Simulation summary

According to DD-PBE0 on HSE06 geometries, the F-Al pair (F_i–Al_Si) in low quartz (SiO2) (charge +1, spin 1/2, about C1 symmetry, nucleus: F with 1 O at 1.41 Å, part of the defect, 2.98 Å from the atom with the most spin) (remark: a lower, rearranged state exists; HSE06, which gave the structure, may spread the hole too far) has an a_iso(¹⁹F) of -4.11 MHz, a ¹⁹F dipolar hyperfine coupling T (A∥ = A_iso + 2T) of 1.50 MHz and a Voronoi atomic spin population ρ of -0.002 electrons. According to r2SCAN on HSE06 geometries, the F-vacancy pair (F_i–Vac_Si) in 4H-SiC (4H polytype, charge 0, spin 3/2, on the hexagonal site of Si, about Cs symmetry, nucleus: F with 1 C at 1.44 Å, part of the defect, 2.45 Å from the atom with the most spin) (remark: a state with opposed spins is lower; not HSE06's ground state; in a test radical the isotropic part was over 25% off the all-electron value) has an a_iso(¹⁹F) of 381 MHz and a ¹⁹F dipolar hyperfine coupling T (A∥ = A_iso + 2T) of -19.2 MHz.